[r2SCAN] TiNb2Sn (P4/mmm): ⟨V_Bader⟩(Ti) = 11.9 Å3, ⟨V_Bader⟩(Nb) = 18.6 Å3, ⟨V_Bader⟩(Sn) = 24.1 Å3
[r2SCAN] Mg2Rh3Sb (Cmmm): ⟨V_Bader⟩(Mg) = 5.3 Å3, ⟨V_Bader⟩(Rh) = 21.7 Å3, ⟨V_Bader⟩(Sb) = 16.9 Å3
[r2SCAN] Ga8Al3 (C2/m): ⟨V_Bader⟩(Ga) = 18.1 Å3, ⟨V_Bader⟩(Al) = 14.3 Å3
[r2SCAN] Ca3MgNi14 (R3m): ⟨V_Bader⟩(Ca) = 12.1 Å3, ⟨V_Bader⟩(Mg) = 6.2 Å3, ⟨V_Bader⟩(Ni) = 14.4 Å3
[r2SCAN] Ba5V3O12F apatite: ⟨V_Bader⟩(Ba) = 24.6 Å3, ⟨V_Bader⟩(V) = 7.6 Å3, ⟨V_Bader⟩(O) = 17.1 Å3, ⟨V_Bader⟩(F) = 19.6 Å3
[r2SCAN+U] Ba3CoSb2O9 (P-3m1): ⟨V_Bader⟩(Ba) = 21.3 Å3, ⟨V_Bader⟩(Co) = 9.1 Å3, ⟨V_Bader⟩(Sb) = 8.9 Å3, ⟨V_Bader⟩(O) = 12.8 Å3
[r2SCAN] AgPS2 (C2/c): ⟨V_Bader⟩(Ag) = 21.6 Å3, ⟨V_Bader⟩(P) = 19.0 Å3, ⟨V_Bader⟩(S) = 24.3 Å3
[r2SCAN] Y3Sc2Mg3 (Immm): ⟨V_Bader⟩(Y) = 25.5 Å3, ⟨V_Bader⟩(Sc) = 23.5 Å3, ⟨V_Bader⟩(Mg) = 31.0 Å3
[r2SCAN] Nb2Ni2Al (Cmmm): ⟨V_Bader⟩(Nb) = 15.1 Å3, ⟨V_Bader⟩(Ni) = 14.4 Å3, ⟨V_Bader⟩(Al) = 12.1 Å3
[r2SCAN] ZrNb4Ru5 (P4/mmm): ⟨V_Bader⟩(Zr) = 12.9 Å3, ⟨V_Bader⟩(Nb) = 13.4 Å3, ⟨V_Bader⟩(Ru) = 18.9 Å3
[r2SCAN+rVV10] C10H14GeN6O4 (C2/c): ⟨V_Bader⟩(Ge) = 6.4 Å3, ⟨V_Bader⟩(C) = 9.7 Å3, ⟨V_Bader⟩(O) = 14.2 Å3, ⟨V_Bader⟩(N) = 14.9 Å3, ⟨V_Bader⟩(H) = 6.4 Å3
[r2SCAN] Mg4NiCu2 (R-3m): ⟨V_Bader⟩(Mg) = 6.9 Å3, ⟨V_Bader⟩(Ni) = 23.7 Å3, ⟨V_Bader⟩(Cu) = 32.4 Å3